Calculated properties

Formula  Symmetry  System  Functional  Remark  Result  experimental value
Cd2HgBeS4  R3m  keeping the BeHgZn2S4 lattice  r2SCAN  without LO-TO splitting  highest optical phonon frequency at Γ 687 cm^-1  -
ZrHf4S5Se5  P3m1  -  LDA  -  calculated Eg 0.22 eV  -
Sn7Se5Te2  R-3m  shear strain of +4.5% between the [11-20] and [0001] directions  r2SCAN  -  calculated Eg 0.00 eV  -
Ga2CaSb2O7  R32  -  r2SCAN  -  average electron effective mass 0.90 m_0  -
B1 SrSe  -  -  PBEsol  -  bulk elastic modulus 46 GPa  bulk modulus = 46.7 GPa (298 K, isothermal)
ZnLa3N  P4/mmm  -  TM  -  mean density of states in a window of roughly ±0.2 eV centred on EF 0.922 states/eV per atom  -
GaHg3Ba2  Pmm2  -  HISS  doubtful  mean density of states in a window of roughly ±0.2 eV centred on EF 0.450 states/eV per atom  -
Ca4GeP  P4/mmm  -  PBEsol  -  bulk elastic modulus 43 GPa  -